| compound | case | theory | remark | decadic logarithm of the rate coefficient in s⁻¹ for reaction out of the adsorbed state at 250 °C |
|---|---|---|---|---|
| amorphous SiO2 with 4.1 OH per nm² | reaction [C4H11O2Si]* + Ru(tmm)(CO)3 → [C4H11O2Si]Ru(tmm)(CO)2* + CO (Ru(tmm)(CO)3 = tricarbonyl(trimethylenemethane)ruthenium) at a full inhibitor layer of butyltrihydroxysilane (bound by Si(nBu)(OH)3 + H* → SiC4H11O2* + H2O; 2.8 per nm²), less one molecule per cell,, 1.45 nm² cell, gas at 10 Pa | transition-state theory on rev-vdW-DF2//r2SCAN+rVV10 | not checked against measurements; from a constrained structure, not a true saddle; one patch of a glass that a learned potential made; the slab has a lower form; with estimated vibrations | -4.8 |